Computed values

otherwise clean GaN(10-10), with one Al atom in the nearest like top site that isn't bonded to the site, reaction H* + H* → H2(g) (recombinative desorption) at two bonded surface atoms (Ga-H and N-H), 1.32 nm² cell by HSE06-D3(BJ)//r²SCAN+rVV10 (remark: not checked against measurements) → reaction energy to the separated products 2.03 eV, reaction energy to the adsorbed products, before desorption 1.85 eV, energy needed to release the adsorbed product into the gas phase 0.18 eV
gaseous SiO, name: silicon monoxide by B2GP-PLYP-D3(BJ)//ωB97X-D3(BJ) → vertical ionisation energy (VIE) 11.63 eV, adiabatic IE 11.62 eV
two-atom system of uncharged Cs and Tl in free space, lowest-energy electronic solution found by scalar-relativistic r²SCAN → E_HOMO at R = 0.4 Å -4.58 eV, E_HOMO at R = 0.45 Å -4.87 eV, E_HOMO at R = 0.5 Å -4.60 eV, E_HOMO at R = 0.6 Å -5.12 eV, E_HOMO at R = 0.7 Å -1.96 eV, E_HOMO at R = 0.8 Å -3.25 eV
dissociative ionization of gaseous SiH2Cl2 into SiHCl2 + H⁺ + 2 e⁻ by electron impact by CCSD(T)//ωB97X-D3(BJ) (remark: not checked against measurements) → thermodynamic threshold energy at 0 K 17.51 eV